Computed values

When a neutral Re vacancy in Re3B4 in Cmcm is calculated with r²SCAN with the RPA's correction, the RPA-corrected E_f(V_X) for the least electronegative element X is 4.85 eV.
We ran r²SCAN with the RPA's correction on a neutral Al vacancy in Ir2Al9 in P21/c and found that its RPA-corrected E_f(V_X) for the least electronegative element X is 1.55 eV.